DFT results

HSE06 run on N on O's site in amorphous Ga-Zn oxide (Ga:Zn = 1:2), at an O site originally bonded to Zn at 1.95 Å, Zn at 1.97 Å, Zn at 2.00 Å, Zn at 2.02 Å (remark: a learned potential made the glass; not checked against measurements, and a related check on crystals missed; one site in one model) finished: O vacancy filling energy relative to ½N2 (q = 0 empty, q = -1 filled, E_F at the CBM, negative if exothermic) = -0.01 eV, O vacancy filling energy relative to ½N2 (q = +2 empty, q = -1 filled, E_F at the CBM, negative if exothermic) = -0.49 eV
DD-PBE0 run on substitutional N at the O site in amorphous InGaZnO4 quenched at 270 K/ps, O site, original bond lengths 1.88 Å (Ga), 2.08 Å (In), 2.28 Å (Zn), 2.36 Å (In) (remark: a learned potential made the glass; not checked against measurements, and a related check on crystals missed; one site in one model) finished: O vacancy filling energy relative to ½N2 (q = 0 empty, q = -1 filled, E_F at the CBM, negative if exothermic) = 0.10 eV, O vacancy filling energy relative to ½N2 (q = +2 empty, q = -1 filled, E_F at the CBM, negative if exothermic) = -1.22 eV
HSE06 (relaxed in HSE06) run on F_O defect in a-In-Ga-Zn-O with a cation ratio of In:Ga:Zn = 4:2:3, site-averaged value (remark: a learned potential made the glass; not checked against measurements; the sites that gave a value needn't be typical) finished: O vacancy filling energy relative to ½F2 (q = +2 empty, q = +1 filled, E_F at the CBM, negative if exothermic) = -4.37 eV
DD-PBE0 run on Cl_O in amorphous In-Ga oxide (In:Ga = 1:5), at an O site with original bond lengths of 1.91, 2.06 and 2.07 Å (Ga–O) and 2.33 Å (In–O) (remark: a learned potential made the glass; not checked against measurements; one site in one model; includes a lasting rearrangement of the glass) finished: O vacancy filling energy relative to ½Cl2 (q = 0 empty, q = +1 filled, E_F at the CBM, negative if exothermic) = -1.30 eV, O vacancy filling energy relative to ½Cl2 (q = +2 empty, q = +1 filled, E_F at the CBM, negative if exothermic) = -2.64 eV
DD-PBE0 run on F_O in amorphous In-Ga oxide (In:Ga = 3:1), where the host O had one 1.97 Å bond to Ga and three bonds to In of 2.12, 2.19 and 2.32 Å (remark: a learned potential made the glass; not checked against measurements; one site in one model) finished: O vacancy filling energy relative to ½F2 (q = +2 empty, q = +1 filled, E_F at the CBM, negative if exothermic) = -4.21 eV
r2SCAN run on F_O defect in a-In-Ga-Zn-O with a cation ratio of In:Ga:Zn = 1:3:2, on O site, pre-defect bond distances to Ga/In/In = 1.85/2.09/2.09 Å (remark: a learned potential made the glass; not checked against measurements; one site in one model) finished: O vacancy filling energy relative to ½F2 (q = 0 empty, q = +1 filled, E_F at the CBM, negative if exothermic) = -4.37 eV, O vacancy filling energy relative to ½F2 (q = +2 empty, q = +1 filled, E_F at the CBM, negative if exothermic) = -4.12 eV
HSE06 (relaxed in HSE06) run on F_O in amorphous In-Ga oxide (In:Ga = 1:1), O site, d(In–O) = 2.05, 2.06, 2.09 Å in the defect-free cell (remark: a learned potential made the glass; not checked against measurements; one site in one model) finished: O vacancy filling energy relative to ½F2 (q = 0 empty, q = +1 filled, E_F at the CBM, negative if exothermic) = -3.77 eV, O vacancy filling energy relative to ½F2 (q = +2 empty, q = +1 filled, E_F at the CBM, negative if exothermic) = -5.05 eV
DD-PBE0 run on N_O in amorphous Ga-Zn oxide (Ga:Zn = 5:1), O site, d(Ga–O) = 1.80, 1.83 Å and d(Zn–O) = 2.03 Å in the defect-free cell (remark: a learned potential made the glass; not checked against measurements, and a related check on crystals missed; one site in one model) finished: O vacancy filling energy relative to ½N2 (q = 0 empty, q = -1 filled, E_F at the CBM, negative if exothermic) = -0.22 eV, O vacancy filling energy relative to ½N2 (q = +2 empty, q = -1 filled, E_F at the CBM, negative if exothermic) = -3.19 eV